Simulation summary

The etch step (*O)3Si(OSi(CH3)3) + HF(g) + NH3(g) → (*O)2SiF(OSi(CH3)3) + *OH + NH3(g) (HF breaking the Si-O back bond, with NH3 as the proton's relay) on silylated a-SiO₂ (OSiMe3: 2.1 nm⁻², OH: 2.1 nm⁻²) (surface Si with pre-reaction bonds to O of 1.59, 1.61, 1.65 and 1.65 Å, of which the 1.61 Å one breaks, lateral cell area 1.45 nm²) was studied in HSE06-D3(BJ)//r²SCAN+rVV10 (remark: not checked against measurements; one patch of a glass that a learned potential made; one site of one small amorphous model), where its combined adsorption energy E_ads of both molecules in the pre-reaction complex (negative if favourable) equals -1.41 eV, its ΔE (separated reactants → separated products) equals -0.07 eV, its ΔE_r for the most favorable site identified (isolated reactants → isolated products) equals -1.40 eV and its relative energy of the adsorbed product state (separated reactants = 0) equals -0.72 eV.